DFT results

| compound | symmetry | system | theory | result |
|---|---|---|---|---|
| CdMg5O6 | #12 | - | DFT (r2SCAN) | STH level depth 1.29 eV; EST(h⁺) 0.39 eV |
| Al24FeGa7N32 | #8 | element: Fe | harmonic phonons (r²SCAN, with PBEsol+U's Born charges) | one-dimensional root-mean-square displacement of iron at 0 K from r2SCAN 0.0371 angstrom; one-dimensional root-mean-square displacement of iron at 298 K from r2SCAN 0.058 angstrom |
| Li3La3In8 | Immm | - | r²SCAN+rVV10 | bulk modulus B0 49 GPa |
| B2Nb2Os | #128 | (101) slab | DFT (r2SCAN) | r2SCAN E_ads(H2O, molecular) -1.01 eV |